{"formula": "Pb5STe4(110) surface", "sg": "C2/m", "case": "film thickness 8.5 Å", "xc": "DFT (PBEsol)", "surface energy per unit area [J/m²]": 0.39}